DFT results

When orthorhombic BaCuSb2 (Cmcm) is calculated with r2SCAN+rVV10, the incompressibility is 55 GPa. When monoclinic BaSr2Y2Cu2PtO10 (Cm) is calculated with r2SCAN, the incompressibility is 115 GPa. When triclinic Sr4CoIr3O12 (P-1) is calculated with r2SCAN+U, the incompressibility is 167 GPa. We ran r2SCAN on hexagonal U3VSb5 (P63/mcm) and found that its incompressibility is 73 GPa. When triclinic CaFeF6 (P-1) is calculated with r2SCAN+U, the incompressibility is 18 GPa. When monoclinic KTaS5 (P21/c) is calculated with r2SCAN, the incompressibility is 20 GPa. When tetragonal Ta4N5 (I4/m) is calculated with r2SCAN, the incompressibility is 313 GPa. We ran r2SCAN on trigonal Sr3Ga3Ge2NbO14 (P321) and found that its incompressibility is 101 GPa. When tetragonal Mn3CoAl4 (P4/mmm) is calculated with r2SCAN, the incompressibility is 100 GPa. When tetragonal Y5ScAl4 (P4/mmm) is calculated with r2SCAN, the incompressibility is 61 GPa. We ran r2SCAN on fergusonite DyNbO4 and found that its incompressibility is 156 GPa. When tetragonal Sr2TaO4 (I4/mmm) is calculated with r2SCAN, the incompressibility is 145 GPa. When Ni5HfO4(BO3)2 (Pnma) is calculated with r2SCAN+U, the incompressibility is 179 GPa. When orthorhombic perovskite NdRhO3 is calculated with r2SCAN, the incompressibility is 201 GPa. When ZrTaCN (R3m) is calculated with r2SCAN, the incompressibility is 288 GPa. We ran r2SCAN+rVV10 on triclinic Cu(AsF6)2 (P-1) and found that its incompressibility is 29 GPa. When tetragonal ordered Sr0.5Ca0.5 (P4/mmm) is calculated with r2SCAN, the incompressibility is 14 GPa. We ran r2SCAN on tetragonal V4GaSn (P4/mmm) and found that its incompressibility is 118 GPa. We ran r2SCAN+rVV10 on C2H12Cl2N8O10Sr (P-1) and found that its incompressibility is 22 GPa. We ran r2SCAN on tetragonal BaAl2 (P4/nmm) and found that its incompressibility is 26 GPa. We ran r2SCAN+rVV10 on monoclinic ordered Mg0.5Cd0.5Se (Cm) and found that its incompressibility is 52 GPa. We ran r2SCAN on UNi2B2C (I4/mmm) and found that its incompressibility is 198 GPa. We ran r2SCAN on TiNb2Mo6 (P-1) and found that its incompressibility is 229 GPa. We ran r2SCAN on tetragonal Ti2PdPt9 (P4/mmm) and found that its incompressibility is 251 GPa.